{"compound": "Ge(100)-(2×1), with one H on each dimer atom, after replacing 0.8 H per nm² by Cl", "system": "1.28 nm² cell", "method": "r2SCAN+rVV10", "remark": "from a provisional projection", "⟨ICOHP⟩ of intact Ge–Ge back bonds, before modification, surface Ge sites taking up 1 added Cl [eV]": -5.08, "bond-averaged ICOHP for intact back bonds from surface Ge with 1 added Cl to neighboring Ge, after modification [eV]": -5.04}